DFT results

Mo substituting for Al at the Σ3 (112)[1-10] symmetric tilt grain boundary in RuAl with the CsCl structure, solute coverage of one atom per 0.87 nm² / PBEsol (remark: not checked against measurements) / impurity segregation energy at the most favourable site with respect to a substitutional lattice site in bulk RuAl (negative = exothermic): -0.54 eV
S substituting for Ru at the coincidence interface of RuAl(110) with Si-terminated 3C-SiC(111), one solute atom per 1.64 nm², matched at 13:20 surface cells, rotated by 16.1°, SiC strained by 0.8% and -1.3% / PBEsol (remark: not checked against measurements; an idealized interface, with no sites tried inside the SiC) / impurity segregation energy at the most favourable site with respect to a substitutional lattice site in bulk RuAl (negative = exothermic): -1.21 eV
S substituting for Ru at the metastable form of the coincidence interface of RuAl(110) with O-terminated α-quartz SiO2(0001), one solute atom per 1.26 nm², matched at 10:6 surface cells, rotated by 0°, SiO2 strained by 1.1% and -1% / RPBE (remark: not checked against measurements; an idealized interface, with no sites tried inside the SiO2; the partner has distorted; the clean interface may be only metastable; a lower, rearranged form isn't counted; the host has moments that may be an artifact; the interface was relaxed in a higher electronic state) / impurity segregation energy at the most favourable site with respect to a substitutional lattice site in bulk RuAl (negative = exothermic): -3.99 eV
substitutional Si on Ru sites at the RuAl(110)/TiN(111) interface (N-terminated TiN), on the most open Ru position, 1 solute per 1.64 nm², 13:21 surface-cell ratio, 11.3° in-plane rotation, TiN under 1.7% and -1.2% strain / r2SCAN (remark: not checked against measurements; an idealized interface, with no sites tried inside the TiN) / solute binding energy relative to a substitutional site in bulk RuAl, negative if bound: -0.21 eV
substitutional Al on Ru sites at the RuAl(110)/TaN(0001) interface (WC-type TaN, Ta-terminated), antisite on the Ru sublattice at 3.4 Å from the interfacial plane, 1.51 nm² per antisite, 6:10 supercell matching, rotation 24.7°, in-plane strain in TaN of 1.6% and -0.5% / r2SCAN (remark: not checked against measurements; an idealized interface, with no sites tried inside the TaN) / solute binding energy relative to a substitutional site in bulk RuAl, negative if bound: 0.26 eV
S incorporated on an interfacial Al lattice site in a commensurate RuAl(110)/Ti(0001) heterostructure, Γ = 1/1.26 atoms/nm², 10:18 interface supercell, twisted by 5.3°, Ti lattice strained -2.2% and -4.2% / RPBE (remark: not checked against measurements; an idealized interface, with no sites tried inside the Ti) / impurity segregation energy at the most favourable site with respect to a substitutional lattice site in bulk RuAl (negative = exothermic): -0.50 eV